Simulation summary

| Crystal | System | Theory | Remark | Result |
|---|---|---|---|---|
| the reaction cyclo[CCHCHCHCHCH]* → cyclo[CCCHCHCHCH]* + H* on Ru/Si-terminated CsCl-type RuSi(110) | - | harmonic transition-state theory on r2SCAN+rVV10//rev-vdW-DF2 | the same calculation in rev-vdW-DF2 missed its lab check on barriers | log10 k_fwd (s⁻¹) at 200 °C 3.9; log10 k_fwd (s⁻¹) at 300 °C 5.6; log10 k_fwd (s⁻¹) at 400 °C 6.7; log10 of the reverse rate constant in s⁻¹ at 300 °C, per site at unit coverages 9.3 |
| SiH3CH3(ads) → CH3(ads) + SiH3(ads) on C54-phase TiSi2(111) with Si termination | - | harmonic transition-state theory on optB88-vdW//rev-vdW-DF2 | the same calculation in rev-vdW-DF2 missed its lab check on barriers | log10 k_fwd (s⁻¹) at 200 °C 2.4; log10 k_fwd (s⁻¹) at 300 °C 4.0; log10 k_fwd (s⁻¹) at 400 °C 5.2; log10 of the reverse rate constant in s⁻¹ at 300 °C, per site at unit coverages 5.9; log10 of the reactive sticking probability at 300 °C -8.2 |
| reaction acac* + HI* → Hacac* + I* on Co(0001) | Hacac: acetylacetone (enol), acac: acetylacetonate | harmonic transition-state theory on rev-vdW-DF2 | this method missed its lab check on barriers; no saddle, as the path falls straight to the products | base-10 logarithm of the per-site forward rate constant in s⁻¹ at 200 °C and unit coverages 11.7; base-10 logarithm of the per-site forward rate constant in s⁻¹ at 300 °C and unit coverages 11.8; base-10 logarithm of the per-site forward rate constant in s⁻¹ at 400 °C and unit coverages 11.9; log10 of the reverse rate constant in s⁻¹ at 300 °C, per site at unit coverages 1.2 |
| the reaction Ta(CH3)I4* + H* → TaI4* + CH4* on Al-terminated Al3Ta(110) | - | harmonic transition-state theory on r2SCAN+rVV10//rev-vdW-DF2 | the same calculation in rev-vdW-DF2 missed its lab check on barriers | base-10 logarithm of the per-site forward rate constant in s⁻¹ at 200 °C and unit coverages 3.1; base-10 logarithm of the per-site forward rate constant in s⁻¹ at 300 °C and unit coverages 4.9; base-10 logarithm of the per-site forward rate constant in s⁻¹ at 400 °C and unit coverages 6.2; log10 of the reverse rate constant in s⁻¹ at 300 °C, per site at unit coverages -9.6 |
| the reaction CHC* → C2* + H* on Al/Rh-terminated RhAl(110) | - | harmonic transition-state theory on optB88-vdW//rev-vdW-DF2 | the same calculation in rev-vdW-DF2 missed its lab check on barriers | log10 k_fwd (s⁻¹) at 200 °C 0.9; log10 k_fwd (s⁻¹) at 300 °C 3.1; log10 k_fwd (s⁻¹) at 400 °C 4.6; log10 of the reverse rate constant in s⁻¹ at 300 °C, per site at unit coverages 4.2 |
| decomposition of adsorbed SiH3OCH(CH2N(CH3)2)(CH3) to adsorbed dmap and SiH3 on Ni-terminated δ-phase Ni2Si(100) (lattice parameters b < a < c) | dmap: 1-dimethylamino-2-propoxide | harmonic transition-state theory on r2SCAN+rVV10//rev-vdW-DF2 | the same calculation in rev-vdW-DF2 missed its lab check on barriers; it probably has a faster way to split | log10 k_fwd (s⁻¹) at 200 °C -3.2; log10 k_fwd (s⁻¹) at 300 °C -0.5; log10 k_fwd (s⁻¹) at 400 °C 1.5; log10 of the reverse rate constant in s⁻¹ at 300 °C, per site at unit coverages -1.4; log10 of the reactive sticking probability at 300 °C 0.0 |
| dissociation step Al(CH3CH(CH2)CH3)F2_ads → Al(CH3CH(CH2)CH3)F_ads + F_ads at the Al-terminated (110) facet of Al3Ti | - | harmonic transition-state theory on r2SCAN+rVV10//rev-vdW-DF2 | the same calculation in rev-vdW-DF2 missed its lab check on barriers | log10 k_fwd (s⁻¹) at 200 °C 5.7; log10 k_fwd (s⁻¹) at 300 °C 7.0; log10 k_fwd (s⁻¹) at 400 °C 7.9; log10 of the reverse rate constant in s⁻¹ at 300 °C, per site at unit coverages 10.9; log10 of the reactive sticking probability at 300 °C 0.0 |
| the reaction CH3C(C)C(C)CH3* + O* → CH3C(C)C(C)CH2* + OH* on Ru(0001) | - | harmonic transition-state theory on rev-vdW-DF2 | this method missed its lab check on barriers | base-10 logarithm of the per-site forward rate constant in s⁻¹ at 200 °C and unit coverages -2.0; base-10 logarithm of the per-site forward rate constant in s⁻¹ at 300 °C and unit coverages 0.6; base-10 logarithm of the per-site forward rate constant in s⁻¹ at 400 °C and unit coverages 2.4; log10 of the reverse rate constant in s⁻¹ at 300 °C, per site at unit coverages 6.0 |
| reaction H2* → 2 H* on Si-terminated CoSi2(111) precovered with 13.5 Si per nm² | in-plane cell area 1.12 nm² | harmonic transition-state theory on optB88-vdW//rev-vdW-DF2 | the same calculation in rev-vdW-DF2 missed its lab check on clean surfaces' barriers; the saddle has no imaginary mode on a rigid slab | log10 k_fwd (s⁻¹) at 200 °C 2.6; log10 k_fwd (s⁻¹) at 300 °C 3.9; log10 k_fwd (s⁻¹) at 400 °C 4.7; log10 of the reverse rate constant in s⁻¹ at 300 °C, per site at unit coverages 0.6; log10 of the reactive sticking probability at 300 °C -7.7 |
| cleavage of hydrogen from surface-bound CNH, with CN and H both staying adsorbed, on RuAl(100) terminated by aluminum | - | harmonic transition-state theory on r2SCAN+rVV10//rev-vdW-DF2 | the same calculation in rev-vdW-DF2 missed its lab check on barriers; a much lower path may exist | log10 k_fwd (s⁻¹) at 200 °C 0.9; log10 k_fwd (s⁻¹) at 300 °C 3.2; log10 k_fwd (s⁻¹) at 400 °C 4.8; log10 of the reverse rate constant in s⁻¹ at 300 °C, per site at unit coverages -1.0 |
| PtO2* → PtO* + O* on Pt(111) | - | harmonic transition-state theory on optB88-vdW//rev-vdW-DF2 | the same calculation in rev-vdW-DF2 missed its lab check on barriers | log10 k_fwd (s⁻¹) at 200 °C 1.5; log10 k_fwd (s⁻¹) at 300 °C 3.5; log10 k_fwd (s⁻¹) at 400 °C 5.0; log10 of the reverse rate constant in s⁻¹ at 300 °C, per site at unit coverages 4.5; log10 of the reactive sticking probability at 300 °C 0.0 |
| the reaction CH3CN* → CH2CN* + H* on Ni(111) | - | harmonic transition-state theory on rev-vdW-DF2 | this method missed its lab check on barriers | log10 k_fwd (s⁻¹) at 200 °C 4.5; log10 k_fwd (s⁻¹) at 300 °C 6.0; log10 k_fwd (s⁻¹) at 400 °C 7.0; log10 of the reverse rate constant in s⁻¹ at 300 °C, per site at unit coverages 7.9; log10 of the reactive sticking probability at 300 °C 0.0 |
| the reaction SiHN(CH3)2* → SiN(CH3)2* + H* on Si-terminated hexagonal MoSi2(10-11) | - | harmonic transition-state theory on r2SCAN+rVV10//rev-vdW-DF2 | the same calculation in rev-vdW-DF2 missed its lab check on barriers | log10 k_fwd (s⁻¹) at 200 °C 3.7; log10 k_fwd (s⁻¹) at 300 °C 5.5; log10 k_fwd (s⁻¹) at 400 °C 6.7; log10 of the reverse rate constant in s⁻¹ at 300 °C, per site at unit coverages 0.8 |
| elementary step Mo(CH3)Cl* + * → MoCl* + CH3* on Mo(110) | - | harmonic transition-state theory on r2SCAN+rVV10//rev-vdW-DF2 | the same calculation in rev-vdW-DF2 missed its lab check on barriers | log10 k_fwd (s⁻¹) at 200 °C 4.4; log10 k_fwd (s⁻¹) at 300 °C 5.8; log10 k_fwd (s⁻¹) at 400 °C 6.8; log10 of the reverse rate constant in s⁻¹ at 300 °C, per site at unit coverages 6.4 |
| the reaction COOH* → CO* + OH* on Ir(211) | - | harmonic transition-state theory on RPBE//rev-vdW-DF2 | - | log10 k_fwd (s⁻¹) at 200 °C 9.5; log10 k_fwd (s⁻¹) at 300 °C 10.2; log10 k_fwd (s⁻¹) at 400 °C 10.7; log10 of the reverse rate constant in s⁻¹ at 300 °C, per site at unit coverages -0.2 |
| SiH2F2* → SiH2F* + F* on W(110) | - | harmonic transition-state theory on rev-vdW-DF2 | this method missed its lab check on barriers; it probably has a faster way to split | log10 k_fwd (s⁻¹) at 200 °C 8.4; log10 k_fwd (s⁻¹) at 300 °C 9.1; log10 k_fwd (s⁻¹) at 400 °C 9.6; log10 of the reverse rate constant in s⁻¹ at 300 °C, per site at unit coverages 9.9; log10 of the reactive sticking probability at 300 °C 0.0 |
| reaction of PtF* with H* to form Pt* and HF* on Si-terminated PtSi(011) (cell with b < a < c) | - | harmonic transition-state theory on optB88-vdW//rev-vdW-DF2 | the same calculation in rev-vdW-DF2 missed its lab check on barriers | base-10 logarithm of the per-site forward rate constant in s⁻¹ at 200 °C and unit coverages -1.1; base-10 logarithm of the per-site forward rate constant in s⁻¹ at 300 °C and unit coverages 1.2; base-10 logarithm of the per-site forward rate constant in s⁻¹ at 400 °C and unit coverages 2.9; log10 of the reverse rate constant in s⁻¹ at 300 °C, per site at unit coverages 6.1 |
| the reaction CF3CO* → CF2CO* + F* on Rh(211) | - | harmonic transition-state theory on r2SCAN+rVV10//rev-vdW-DF2 | the same calculation in rev-vdW-DF2 missed its lab check on barriers; the slab's lower magnetic state isn't used | log10 k_fwd (s⁻¹) at 200 °C 3.5; log10 k_fwd (s⁻¹) at 300 °C 5.1; log10 k_fwd (s⁻¹) at 400 °C 6.2; log10 of the reverse rate constant in s⁻¹ at 300 °C, per site at unit coverages -2.7 |
| decomposition of adsorbed Al(N(CH3)2)(Me-amd) to adsorbed Al(Me-amd) and adsorbed N(CH3)2 on the Al/Ni-terminated (110) surface of NiAl | Me-amd: N,N'-dimethylacetamidinate | harmonic transition-state theory on rev-vdW-DF2 | this method missed its lab check on barriers | log10 k_fwd (s⁻¹) at 200 °C 2.5; log10 k_fwd (s⁻¹) at 300 °C 4.4; log10 k_fwd (s⁻¹) at 400 °C 5.8; log10 of the reverse rate constant in s⁻¹ at 300 °C, per site at unit coverages 11.2 |
| TaNI4* + H* → TaNI3* + HI* on the N-terminated ε-TaN(10-11) surface | - | harmonic transition-state theory on optB88-vdW//rev-vdW-DF2 | the same calculation in rev-vdW-DF2 missed its lab check on barriers; only an estimate, as no saddle converged | base-10 logarithm of the per-site forward rate constant in s⁻¹ at 200 °C and unit coverages -12.7; base-10 logarithm of the per-site forward rate constant in s⁻¹ at 300 °C and unit coverages -8.1; base-10 logarithm of the per-site forward rate constant in s⁻¹ at 400 °C and unit coverages -4.8; log10 of the reverse rate constant in s⁻¹ at 300 °C, per site at unit coverages 3.0 |
| the reaction CH4* → CH3* + H* on Al-terminated γ-TiAl(110) | - | harmonic transition-state theory on optB88-vdW//rev-vdW-DF2 | the same calculation in rev-vdW-DF2 missed its lab check on barriers | log10 k_fwd (s⁻¹) at 200 °C -4.7; log10 k_fwd (s⁻¹) at 300 °C -2.2; log10 k_fwd (s⁻¹) at 400 °C -0.3; log10 of the reactive sticking probability at 300 °C -13.5 |
| surface reaction Mo(NH2)(CO)(ads) → Mo(CO)(ads) + NH2(ads) on Mo/N-terminated β-Mo2N(001) | - | harmonic transition-state theory on rev-vdW-DF2 | this method missed its lab check on barriers | log10 k_fwd (s⁻¹) at 200 °C 2.3; log10 k_fwd (s⁻¹) at 300 °C 4.2; log10 k_fwd (s⁻¹) at 400 °C 5.5; log10 of the reverse rate constant in s⁻¹ at 300 °C, per site at unit coverages 10.5 |
| the reaction H2* → 2 H* on Al-terminated θ-CuAl2(001) precovered with 15.7 Al per nm² | 1.46 nm² cell | harmonic transition-state theory on RPBE//rev-vdW-DF2 | a stray imaginary mode, so a lower structure may lie near; the surface itself rearranges | log10 k_fwd (s⁻¹) at 200 °C 2.0; log10 k_fwd (s⁻¹) at 300 °C 3.2; log10 k_fwd (s⁻¹) at 400 °C 4.1 |
| surface reaction HCHO* → HCO* + H* on the Si-terminated IrSi(011) surface (axes b < a < c) | - | harmonic transition-state theory on optB88-vdW//rev-vdW-DF2 | the same calculation in rev-vdW-DF2 missed its lab check on barriers | log10 k_fwd (s⁻¹) at 200 °C 6.6; log10 k_fwd (s⁻¹) at 300 °C 7.7; log10 k_fwd (s⁻¹) at 400 °C 8.5; log10 of the reverse rate constant in s⁻¹ at 300 °C, per site at unit coverages 8.5; log10 of the reactive sticking probability at 300 °C 0.0 |
| reaction CH2C(CH2)O* + O* → CH2C(CH)O* + OH* on the Cu(111) surface | - | harmonic transition-state theory on optB88-vdW//rev-vdW-DF2 | the same calculation in rev-vdW-DF2 missed its lab check on barriers | base-10 logarithm of the per-site forward rate constant in s⁻¹ at 200 °C and unit coverages 0.5; base-10 logarithm of the per-site forward rate constant in s⁻¹ at 300 °C and unit coverages 2.7; base-10 logarithm of the per-site forward rate constant in s⁻¹ at 400 °C and unit coverages 4.3; log10 of the reverse rate constant in s⁻¹ at 300 °C, per site at unit coverages 7.0 |
| SiIOC(CH3)(CHC(CH3)(O))_ad → acac_ad + SiI_ad on RhSi(011) (MnP prototype, Si termination, b < a < c) | acac: acetylacetonate | harmonic transition-state theory on RPBE//rev-vdW-DF2 | - | log10 k_fwd (s⁻¹) at 200 °C 3.5; log10 k_fwd (s⁻¹) at 300 °C 5.5; log10 k_fwd (s⁻¹) at 400 °C 6.8; log10 of the reverse rate constant in s⁻¹ at 300 °C, per site at unit coverages 12.3 |
| the reaction AlFI3* → AlFI2* + I* on Al/Ir-terminated IrAl(110) | - | harmonic transition-state theory on rev-vdW-DF2 | this method missed its lab check on barriers; a bond is so stretched that an adsorbate may be little more than its pieces; the saddle has no imaginary mode on a rigid slab; the barrier may be too low, as DFT didn't follow the whole path | log10 k_fwd (s⁻¹) at 200 °C 11.9; log10 k_fwd (s⁻¹) at 300 °C 12.0; log10 k_fwd (s⁻¹) at 400 °C 12.0 |
| the reaction SiH3CH3* → SiH2CH3* + H* on Si-terminated NiSi2(111) | - | harmonic transition-state theory on RPBE//rev-vdW-DF2 | the reactant is unbound in this method, so this means little | log10 k_fwd (s⁻¹) at 200 °C 3.2; log10 k_fwd (s⁻¹) at 300 °C 4.7; log10 k_fwd (s⁻¹) at 400 °C 5.8 |